r2SCAN meta-GGA run on zircon (ZrSiO4), Ru-for-Si substitution (Ru_Si) (remark: this charge state isn't settled) finished: nearest-neighbor Ru-O distance (charge state +1) = 1.78 angstrom, off-centre displacement of the Ru atom at charge +1 = 0.04 angstrom, nearest-neighbor Ru-O distance (charge state 0) = 1.83 angstrom, off-centre displacement of the Ru atom at charge 0 = 0.00 angstrom, nearest-neighbor Ru-O distance (charge state -1) = 1.89 angstrom, off-centre displacement of the Ru atom at charge -1 = 0.00 angstrom
binary-encounter-Bethe (BEB) theory on G0W0 levels//ωB97X-D3(BJ) run on gaseous Co(CO)(NO)(thf), name: carbonyl(nitrosyl)(tetrahydrofuran)cobalt (remark: not checked against measurements; spin-contaminated) finished: total electron impact ionisation cross-section at 50 eV = 20.7 Å², total electron impact ionisation cross-section at 70 eV = 22.7 Å², total electron impact ionisation cross-section at 100 eV = 23.1 Å², total electron impact ionisation cross-section at 200 eV = 19.7 Å², total electron impact ionisation cross-section at 500 eV = 12.4 Å², total electron impact ionisation cross-section at 1000 eV = 7.79 Å²
r²SCAN + one-dimensional multiphonon theory with HSE06 coupling run on rutile GeO2 [P42/mnm], Rh on Ge's site, net spin 1 μB at charge 0 and 0 μB at charge -1 (remark: other routes probably dominate; such values missed their lab check badly, and real capture can be far faster) finished: direct nonradiative multiphonon electron capture cross section at T = 300 K, initial charge state 0 = 2.4e-24 cm², direct nonradiative multiphonon hole capture cross section at T = 300 K, initial charge state -1 = 2.1e-15 cm²
r2SCAN meta-GGA run on GaN (gallium mononitride), Be interstitial neighboring a Mn-for-Ga substitution (Be_i–Mn_Ga), charge +1, Cs symmetry, local vibrational mode: the 7th highest of 7, in a phonon gap (remark: its lab check passed, but had no case like this) finished: harm. freq. = 453 cm^-1, mode wavenumber in the harmonic approximation (one N 1.73 Å from the defect's Be labelled as ¹⁵N rather than ¹⁴N) = 446 cm^-1